{"compound": "YCo2Si2(100) surface", "space_group": "I4/mmm", "system": "film thickness 3.8 Å", "method": "PBEsol", "DOS near EF (about ±0.2 eV) [states/eV per atom]": 0.944}
{"compound": "PdZrAs2", "system": "(100) surface slab, film thickness ~8 Å, plane indexed on the ordered lattice, Pt replacing the outermost Pd atoms", "method": "PBEsol", "DOS near EF (about ±0.2 eV) [states/eV per atom]": 0.674}
{"compound": "Mg4Rh2PtAu", "space_group": "R-3m", "method": "BEEF-vdW", "DOS near EF (about ±0.2 eV) [states/eV per atom]": 0.193}
{"compound": "NbMo8(110) surface", "space_group": "I4/mmm", "system": "film thickness 13.3 Å", "method": "r2SCAN", "DOS near EF (about ±0.2 eV) [states/eV per atom]": 0.679}
{"compound": "CaMg2Zn9(100) surface", "space_group": "C2/m", "system": "film thickness 4.2 Å", "method": "HSEsol", "remark": "doubtful", "DOS near EF (about ±0.2 eV) [states/eV per atom]": 0.375}
{"compound": "TiTe4", "system": "(110) surface slab, thickness t ≈ 14 Å", "method": "PBEsol", "DOS near EF (about ±0.2 eV) [states/eV per atom]": 0.288}
{"compound": "Mg3Ag3Zn2(100) surface", "space_group": "Immm", "system": "film thickness 8.3 Å", "method": "r2SCAN", "remark": "doubtful", "DOS near EF (about ±0.2 eV) [states/eV per atom]": 0.253}
{"compound": "Pd8AuIn2(001) surface", "space_group": "Immm", "system": "film thickness 6.0 Å", "method": "r²SCAN+SOC", "DOS near EF (about ±0.2 eV) [states/eV per atom]": 0.875}
{"compound": "Ni5Zn2As", "space_group": "I4/mmm", "method": "HSE06", "DOS near EF (about ±0.2 eV) [states/eV per atom]": 0.373}
{"compound": "LaPd4Sn2(101) surface", "space_group": "I4/mcm", "system": "film thickness 14.6 Å", "method": "PBEsol", "DOS near EF (about ±0.2 eV) [states/eV per atom]": 0.519}
{"compound": "CoSe2", "system": "(001) surface slab, thickness t ≈ 10 Å", "method": "PBEsol", "DOS near EF (about ±0.2 eV) [states/eV per atom]": 0.767}
{"compound": "Ta4WMo5(110) surface", "space_group": "P4/mmm", "system": "film thickness 4.5 Å", "method": "HSE06", "DOS near EF (about ±0.2 eV) [states/eV per atom]": 0.877}
{"compound": "BaAu2GaGe", "space_group": "P4/nmm", "method": "HSE06", "DOS near EF (about ±0.2 eV) [states/eV per atom]": 0.357}
{"compound": "Ca3Cu4Si2(010) surface", "space_group": "C2/m", "system": "film thickness 8.0 Å", "method": "AM05", "DOS near EF (about ±0.2 eV) [states/eV per atom]": 0.607}
{"compound": "YPdZn(10-10) surface", "space_group": "P-62m", "system": "film thickness 18.7 Å", "method": "PBEsol", "DOS near EF (about ±0.2 eV) [states/eV per atom]": 0.717}
{"compound": "Zr2CoGa(110) surface", "space_group": "P21/m", "system": "film thickness 9.1 Å", "method": "LDA", "DOS near EF (about ±0.2 eV) [states/eV per atom]": 1.059}
{"compound": "NbSn2", "space_group": "I4/mmm", "method": "PBEsol", "DOS near EF (about ±0.2 eV) [states/eV per atom]": 0.382, "average Fermi velocity [10⁵ m/s]": 5.842}
{"compound": "SnHgS2(010) surface", "space_group": "P-1", "system": "film thickness 10.4 Å", "method": "HSE06", "DOS near EF (about ±0.2 eV) [states/eV per atom]": 0.322}
{"compound": "TaNi2Al(110) surface", "space_group": "Fm-3m", "system": "film thickness 6.3 Å", "method": "LDA", "DOS near EF (about ±0.2 eV) [states/eV per atom]": 0.942}
{"compound": "CaAuInGa(110) surface", "space_group": "Cmc21", "system": "film thickness 4.2 Å", "method": "MS1", "remark": "doubtful", "DOS near EF (about ±0.2 eV) [states/eV per atom]": 0.803}
{"compound": "CaZnSn", "space_group": "P63mc", "system": "(10-10) surface, 12.0 Å film", "method": "r2SCAN", "DOS near EF (about ±0.2 eV) [states/eV per atom]": 0.434}
{"compound": "La3Pd", "system": "(100) surface slab, thickness t ≈ 7 Å", "method": "PBEsol", "DOS near EF (about ±0.2 eV) [states/eV per atom]": 1.289}
{"compound": "BaIrNiAs2", "space_group": "I-4m2", "method": "rev-vdW-DF2", "DOS near EF (about ±0.2 eV) [states/eV per atom]": 0.911}
{"compound": "MgYPdAg(110) surface", "space_group": "F-43m", "system": "film thickness 21.6 Å", "method": "v2-sregTM", "DOS near EF (about ±0.2 eV) [states/eV per atom]": 0.676}